Q: What does r2SCAN+U give for TlCuOsO5 (No. 15)?
A: The E_f is -0.99 eV atom⁻¹.